First-principles data

We ran hybrid DFT (HSE06) on ordered In0.5Al0.5GaS3 (Cm) and found that its volume is 20.4 Å³/atom.